- LuScGe$_2$ [Pmmn, #59]: r2SCAN bulk modulus 94 GPa
- Bi4CuRh4SnIr3Te3Se8 [R3], temperature: 600, bands: hse06, carriers: electrons, doping: 19: AMSET without the carriers' screening of phonons (r2SCAN's bands fitted to HSE06's, with spin-orbit coupling) Seebeck coefficient with 10¹⁹ electrons per cm³ at 600 K by AMSET -353 μV/K, peak power factor with electrons at 600 K by AMSET 36.3 μW/(cm K²), peak power factor with electrons at 600 K by AMSET along the best axis 39.1 μW/(cm K²), ratio of the best axis's peak power factor with electrons at 600 K by AMSET to the worst axis's at that doping 1.3, peak figure of merit with electrons at 600 K for an assumed lattice 0.93
- CuNiSe$_2$ [P$\bar{3}$m1, #164]: r2SCAN shear modulus 21 GPa, Young's modulus 59 GPa
- TiNi$_3$ [P6$_3$/mmc, #194]: r2SCAN spin polarisation of the current, negative for the minority spin 0.00 %, lowest plasma frequency of any direction 2.07 eV, highest plasma frequency of any direction 2.57 eV, resistivity times mean free path 36.4 10⁻¹⁶ Ω m², resistivity times mean free path, along the best axis 21.6 10⁻¹⁶ Ω m², resistivity times mean free path, along the worst axis 55.3 10⁻¹⁶ Ω m²